Computed values

HZO (HfZrO4) (#7), W-Al pair (W_Hf–Al_Zr), ordered alloy, lowest-energy configuration for each charge state
functional: r2SCAN
remark: not checked against measurements
relaxation volume in charge state +1 with the Fermi level at the valence band maximum: -7.5 Å³
defect relaxation volume in charge state +1 at EF = E_CBM: -5.4 Å³
change in formation energy per unit tensile biaxial strain in the (001) plane for charge state +1 with the Fermi level at the valence band maximum: 119 meV/%
dE_f/dε (uniaxial stress ∥ [100], tensile ε > 0, q = +1, EF = E_VBM): -47 meV/%

wurtzite GaN (P63mc), Ca on Ga's site next to Sn on Ga's site, in its lowest form at each charge
functional: r2SCAN
remark: not checked against measurements
Ω_rel at q = 0: 17.5 Å³
slope of the defect formation energy versus biaxial strain in the (001) plane (tensile positive) for charge state 0: -386 meV/%
strain derivative of the defect formation energy for uniaxial stress along [100] (tensile strain positive), charge state 0, minimum over defect orientations: -132 meV/%
rate of change of the formation energy with uniaxial-stress tensile strain along [100], q = 0, highest value over orientations: -130 meV/%

m-zirconia, Si-Ca pair (Si_Zr–Ca_Zr), most stable geometry for each charge state
functional: HSE06
remark: not checked against measurements
relaxation volume in charge state -2 with the Fermi level at the valence band maximum: 7.6 Å³
defect relaxation volume in charge state -2 at EF = E_CBM: 8.7 Å³
change in formation energy per unit tensile biaxial strain in the (001) plane for charge state -2 with the Fermi level at the valence band maximum: -143 meV/%
dE_f/dε (uniaxial stress ∥ [100], tensile ε > 0, q = -2, EF = E_VBM): -174 meV/%

cubic yttrium oxide (#206), Si-Ge pair (Si_Y–Ge_Y), most stable geometry for each charge state
functional: r2SCAN
remark: not checked against measurements
Ω_rel at q = 0: -9.0 Å³
lowest (most negative or least positive) strain derivative of the formation energy among defect orientations, (001) biaxial tension, q = 0: 34 meV/%
maximum dE_f/dε over defect orientations for biaxial tensile strain in the (001) plane, charge state 0: 114 meV/%
strain derivative of the defect formation energy for uniaxial stress along [110] (tensile strain positive), charge state 0, minimum over defect orientations: 2 meV/%
rate of change of the formation energy with uniaxial-stress tensile strain along [110], q = 0, highest value over orientations: 70 meV/%